Computed values

According to rev-vdW-DF2, the elementary step Al(N(CH3)2)3I* → Al(N(CH3)2)2I* + N(CH3)2* over the Al–Sc-terminated (111) surface of Al3Sc (remark: this method missed its lab check) has a forward activation barrier from the adsorbed reactant of 0.63 eV.

According to transition-state theory on r2SCAN+rVV10, MoOF4 adsorbed on a full inhibitor layer of butanethiol (bound by BuSH → C4H9S* + ½ H2; 5.9 per nm²) on Mo(110) (clean surface) (1.54 nm² cell, gas at 10 Pa) (remark: not checked against measurements; it binds more strongly between the inhibitors; rates may be too high at low temperature; the adsorbed precursor is ionized, so this holds only at about one per cell; with estimated vibrations) has a lg θeq for molecular adsorption at 400 °C, with no reactions considered of -3.3.

According to r2SCAN with HSE06 band edges, Cu on Si's site in diamond cubic Si [Fd-3m] (in the growth that favours it most, with chemical potentials relative to the elements of -0.1 eV for Cu and 0 eV for Si) (remark: the defect may not keep this charge in a larger cell; an unsure finite-size correction; not checked against measurements) has a defect formation energy at the valence band maximum (q = -3) of 5.90 eV.

At the r2SCAN level, layered hexagonal AlN doped with 16.7 cat% In, held flat (clamped to the wurtzite phase's (0001) plane at 0% biaxial strain, one quasi-random Al40In8N48 cell) (remark: not checked against measurements) shows a cell parameter a of 3.177 Å and a c-axis length of 4.688 Å.